Calculated properties

When the Y-Zr compound YZr3 (Pmmn, No. 59) is calculated with DFT-r2SCAN (remark: metallic, and in good metals electrons carry most of the heat), the K/μ is 1.89, the v_l is 4.70 km s⁻¹, the shear wave velocity is 2.62 km s⁻¹, the v_m is 2.91 km s⁻¹, the Θ_D is 295 K and the lower limit of lattice thermal conductivity is 0.64 W m⁻¹ K⁻¹.

We ran DFT-r2SCAN on the yttrium indium germanide Y2InGe2 (Cmmm, No. 65) and found that its reflectivity at 450 nm is 51 %, its reflectivity at 550 nm is 58 %, its reflectivity at 633 nm is 60 % and its reflectivity at 650 nm is 60 %.

When the Fe-Co compound FeCo (P-3m1, No. 164) is calculated with DFT-r2SCAN, the average Bader volume of Fe is 11.0 Å^3 and the average Bader volume of Co is 11.7 Å^3.

We ran DFT-r2SCAN on the scandium ruthenium silicide ScRu2Si (Cmcm, No. 63) and found that its reflectivity at 450 nm is 49 %, its reflectivity at 550 nm is 50 %, its reflectivity at 633 nm is 49 % and its reflectivity at 650 nm is 50 %.

When Ag4OF2 (C2/m, No. 12) is calculated with DFT-r2SCAN, the closest Ag–O contact distance is 2.25 angstrom and the closest Ag–F contact distance is 2.32 angstrom.

We ran DFT-r2SCAN on the potassium gadolinium palladium oxide KGdPdO3 (C2/m, No. 12) and found that its occupation n_4d per Pd atom is 8.5, its palladium 4d band centre (filled states only, valence band top at zero) is -2.46 eV, its occupation n_2p per O atom is 5.0 and its oxygen 2p band centre (filled states only, valence band top at zero) is -2.94 eV.

We ran DFT-r2SCAN on rutile HfO2 (P42/mnm) and found that its closest Hf–O contact distance is 2.09 angstrom.

We ran DFT-r2SCAN on the Ba-Mg-Zn-In compound Ba2MgZn4In3 (P-4m2, No. 115) and found that its Ba 5d PDOS at E_F (states/eV/Ba atom) is 0.81, its Zn 3d PDOS at E_F (states/eV/Zn atom) is 0.009, its In 5s PDOS at E_F (states/eV/In atom) is 0.032 and its In 5p PDOS at E_F (states/eV/In atom) is 0.63.

When the silver manganese plutonium oxide Ag2MnPuO6 (R-3, No. 148) is calculated with r2SCAN shifted to the HSE06 gap, the real part of the refractive index at 589 nm with the electric field perpendicular to c is 2.80 and the refractive index n in the crystallographic c direction at λ = 589 nm is 3.39.

We ran r2SCAN+U on quadruple perovskite YCu3Fe4O12 (Im-3, No. 204) and found that its shear modulus of elasticity is 102 GPa, its elastic modulus is 264 GPa, its Poisson's coefficient ν is 0.29, its ρ is 5.78 g/cc, its bulk modulus is 211 GPa and its universal anisotropy index A^U is 0.00.

We ran DFT-HSE06 on Ge3AsP2 (C2/m, No. 12) and found that its calculated E_g (direct) is 1.24 eV and its calculated energy gap including spin-orbit interaction is 1.08 eV.

We ran DFT-r2SCAN on the Sr-Mg-Rh-Ga compound SrMg2RhGa (P4/mmm, No. 123) and found that its mean ε2 over 800–2500 nm (interband only, no Drude term) is 9.4.

When ordered Hg0.5Cd0.5Se (R3m, No. 160) is calculated with r2SCAN+rVV10, the elastic constant C11 is 77.1 GPa, the elastic constant C12 is 45.0 GPa, the elastic constant C13 is 39.7 GPa, the elastic constant C33 is 79.6 GPa, the elastic constant C44 is 11.5 GPa and the elastic constant C14 is -6.3 GPa.

When TlGa2Cl8 (C2/m) is calculated with r2SCAN+rVV10, the occupation n_6s per Tl atom is 1.5, the thallium 6s band centre (filled states only, valence band top at zero) is -4.16 eV, the occupation n_6p per Tl atom is 1.0, the occupation n_4s per Ga atom is 0.9, the gallium 4s band centre (filled states only, valence band top at zero) is -8.61 eV and the occupation n_4p per Ga atom is 1.5.

When Hf3Fe4Ge2Si2 (Immm) is calculated with DFT-r2SCAN, the occupation n_4p per Ge atom is 3.1, the centre of gravity of the occupied Ge 4p states with respect to the Fermi energy is -3.67 eV, the occupation n_3p per Si atom is 3.2 and the centre of gravity of the occupied Si 3p states with respect to the Fermi energy is -3.99 eV.

We ran DFT-r2SCAN on the manganese cobalt nitride MnCo3N (Pm-3m, No. 221) and found that its electric field gradient V_zz at Mn is 0.00 ×10²¹ V/m², its electric field gradient V_zz at Co is 0.62 ×10²¹ V/m², its asymmetry parameter of the electric field gradient at Co is 0.00, its Co NQCC (absolute value) is 6.25 MHz, its highest Co NQR frequency is 1.34 MHz and its electric field gradient V_zz at N is 0.00 ×10²¹ V/m².

We ran r2SCAN+rVV10 on C2H8Br3CdN (P2_1/c, No. 14) and found that its K/μ is 2.53, its v_l is 2.64 km s⁻¹, its shear wave velocity is 1.35 km s⁻¹, its v_m is 1.51 km s⁻¹, its Θ_D is 188 K and its lower limit of lattice thermal conductivity is 0.52 W m⁻¹ K⁻¹.

We ran DFT-r2SCAN on the strontium palladium silicide Sr2Pd2Si (C2/c, No. 15) and found that its closest Pd–Si contact distance is 2.51 angstrom and its closest Sr–Pd contact distance is 3.14 angstrom.

When the titanium vanadium gold carbide Ti2V4Au3C3 (C2/c, No. 15) is calculated with DFT-r2SCAN, the (ρλ)_max (worst transport axis) is 26.3 ×10⁻¹⁶ Ω m².

We ran DFT-r2SCAN on the yttrium titanium arsenide YTiAs (P4/nmm, No. 129) and found that its average yttrium spin moment with its induced spin polarisation included is 0.46 μ_B and its average titanium spin moment with its induced spin polarisation included is 0.11 μ_B.

When the Zr-Ir-Cu compound Zr4IrCu (P4/mmm, No. 123) is calculated with DFT-r2SCAN, the closest Zr–Ir contact distance is 2.84 angstrom and the closest Zr–Cu contact distance is 2.88 angstrom.

When TiMn5Co6 (Immm) is calculated with DFT-r2SCAN, the magnetization is 1.76 T and the spin polarisation P(E_F) is 77 %.

When LaFe4Si (Cmmm) is calculated with DFT-r2SCAN, the DOS at the Fermi level is 0.57 per eV per atom.

We ran DFT-r2SCAN on SrRh2Al10 (Cmcm) and found that its DOS at the Fermi level is 0.15 per eV per atom.

When the Cr-Ir-Pt compound CrIrPt2 (P4mm, No. 99) is calculated with DFT-r2SCAN, the average Bader volume of Cr is 9.3 Å^3, the average Bader volume of Ir is 16.1 Å^3 and the average Bader volume of Pt is 16.1 Å^3.

When the Y-Ni-Pt-Al compound Y2NiPtAl4 (Amm2, No. 38) is calculated with DFT-r2SCAN, the occupation n_4d per Y atom is 2.1, the centre of gravity of the occupied Y 4d states with respect to the Fermi energy is -2.28 eV, the occupation n_3d per Ni atom is 8.9, the centre of gravity of the occupied Ni 3d states with respect to the Fermi energy is -2.09 eV, the occupation n_5d per Pt atom is 9.0 and the centre of gravity of the occupied Pt 5d states with respect to the Fermi energy is -4.29 eV.

We ran DFT-r2SCAN on BaCa2Zn2 (Cmmm) and found that its DOS at the Fermi level is 0.84 per eV per atom.

We ran DFT-r2SCAN on the rubidium tantalum fluoride Rb3TaF8 (P6_3mc, No. 186) and found that its closest Ta–F contact distance is 1.95 angstrom and its closest Rb–F contact distance is 2.79 angstrom.

We ran r2SCAN+rVV10 on C10H8Cu2N8 (P21/c) and found that its occupation n_1s per H atom is 0.6 and its hydrogen 1s band centre (filled states only, valence band top at zero) is -7.29 eV.

When the potassium cobalt iron bromide KCoFe2Br8 (P1, No. 1) is calculated with r2SCAN+U+rVV10, the effective mass of electrons is 6.90 mₑ.

We ran r2SCAN+rVV10 on Sr3SbP (P2_1/c, No. 14) and found that its calculated E_g (direct) is 1.06 eV and its calculated energy gap including spin-orbit interaction is 1.06 eV.

We ran r2SCAN+U on the silver copper iron oxide Ag2CuFeO4 (P2/m, No. 10) and found that its conduction-band density-of-states effective mass is 2.5 mₑ, its effective density of states for electrons at T = 300 K is 9.9e+19 cm^-3, its energy separation to the next conduction band of the same spin is 0.08 eV, its m_h is 2.0 mₑ, its m*_DOS,h is 3.9 mₑ and its effective valence band density of states (300 K) is 1.9e+20 cm^-3.